Calculated properties

formula; symmetry; system; functional; remark; result
(100) SrNi2Sb2 surface; P4/nmm, tetragonal; 6.7 Å thin film; PBEsol; -; density of states within about 0.2 eV of the Fermi energy 0.779 states/eV per atom
Mg2Zn2Al; -; film, in (100) orientation,, around 13 Å in thickness, indices relative to the ordered structure's axes, outermost Mg exchanged for Pb; PBEsol; doubtful; density of states within about 0.2 eV of the Fermi energy 0.408 states/eV per atom
WMo2Ge6; Fmmm, orthorhombic; -; PBEsol; -; density of states within about 0.2 eV of the Fermi energy 0.245 states/eV per atom
Ta3Nb4Rh; -; film, in (110) orientation,, t ≈ 9 Å, outermost Nb atoms replaced with V; HSE06; -; "density of states within about 0.2 eV of the Fermi energy 0.608 states/eV per atom; DOS spin polarization near EF -1.36 %; max. atomic spin moment ms 2.350 Bohr magnetons"